formula	space group	case	method	result
orthorhombic As1 Ca3 Sb1	Pmm2	+2% biaxial strain in the (001) plane	LAK	E(ε) − E(0) 6.248 meV/atom; average in-plane stress (σxx + σyy)/2 (tensile > 0) 1.282 GPa
AgRu	Pmmn	-	MACE-MPA-0 (machine-learned potential)	E − E(P-6m2 ordering) -71.51 meV/atom